Ca3C3Br2 [Cmcm], ion: Br, by: vacancy, directions: 1 / r2SCAN (on a learned potential's structures, which DFT didn't relax again where its forces were small, with any size correction from that potential's own relaxations) / V_Br hopping barrier E_mig for the easiest percolating pathway: 0.56 eV